Calculated properties

clean W(110), surface W atom (bonded to 10 W, and to Mo and Cl of the adsorbate; level with the adsorbate-free surface's top heavy atom; one of 2 alike) beside the adsorbed product of the step MoCl5 → MoCl4* + Cl*, surface concentration Γ = 0.88 nm⁻² by r2SCAN ΔSCF on r2SCAN+rVV10 geometries (remark: its lab check passed, but had no case like this; the product may have lower forms) -> core-level W 4f7/2 binding energy (from the Fermi level, calibrated to one measured line) 31.17 eV, core-level W 4f7/2 binding-energy shift (relative to the substrate's own line) -0.22 eV, initial-state part of the W 4f7/2 shift (relative to the substrate's own line) -0.18 eV, final-state (screening) part of the W 4f7/2 shift (relative to the substrate's own line) -0.04 eV